Calculated properties

r²SCAN predicts that vacancy-mediated hafnium diffusion in Si2 W1 [#139] (on W's site, paired with a vacancy of W) (remark: not checked against measurements; may not be converged with the cell's size) has a solute-vacancy binding energy (positive if they attract) of 0.09 eV.